DFT results

formula; space group; case; theory; remark; a_iso for molybdenum-95 [MHz]; anisotropic ⁹⁵Mo hyperfine constant b (A∥ = a + 2b) [MHz]
wurtzite GaN; P63mc; Mo on Ga's site, charge +1, spin 1, about C3v symmetry, nucleus: Mo with 4 N at 1.97 to 2.02 Å, part of the defect and with the most spin; r2SCAN on HSE06 geometries; "transition-metal guests' couplings missed their lab check; the orbital term is left out, and may be large"; 60.2; -3.89